formula, space group, system, theory, result, observed
lanthanum scandium gallium oxide La₂ScGaO₆, "P4/mmm, No. 123", -, GGA-PBEsol, ρ_calc 6.580 g/cm^3; mean nearest-neighbour distance 2.107 Å; lattice constant a 3.971 Å; lattice parameter c 7.818 Å; mean bond length between the Ga site and its 6 nearest neighbours 1.950 Å, -
Li₂Ca₄ZnCd intermetallic, "R3̄m, No. 166", -, WC, D(E) averaged from about 0.2 eV below to about 0.2 eV above E_F 0.976 states/eV per atom, -
Mg₂Ni intermetallic, "C2/m, No. 12", at 20 GPa, GGA-PBEsol, D(E) averaged from about 0.4 eV below to about 0.4 eV above E_F 0.340 states/eV per atom; enthalpy relative to the P6222 phase 511.3 meV/atom, -
pyrite PdSe₂, -, -2% uniaxial strain along [111], GGA-PBEsol, lattice constant a 6.143 Å; ρ_calc 7.577 g/cm^3; mean nearest-neighbour distance 2.489 Å; shortest Pd–X distance (X in the first shell) 2.551 Å; maximum distance from Pd to its first-shell neighbors 2.584 Å; mean lateral strain ε_lat 0.749 %, "unstrained PdSe2 (distorted pyrite-type orthorhombic, Pbca): density 6.77 g/cm³"
CuNi6Al, P4/mmm, -, GGA-PBE, ΔE_f -0.2 eV atom⁻¹, -
In₂SSe₂, "P3̄m1, No. 164", -, DFT-LDA, ΔE_f -0.5 eV atom⁻¹, -
cadmium mercury sulfide CdHgS₂, "P4̄m2, No. 115", -, PET-OMat-S (machine-learned potential), C44 25.37 GPa; Poisson's ratio from the Hill-averaged bulk and shear moduli 0.349; longitudinal wave velocity of the polycrystalline aggregate 3.537 km s⁻¹; transverse sound velocity v_t of the polycrystalline aggregate 1.703 km s⁻¹; Debye characteristic temperature from elastic data 191.1 K, -
tin nitride Sn₃N₄, "P31c, No. 159", -, GGA-PBE, cell volume per atom 17 A^3/atom, -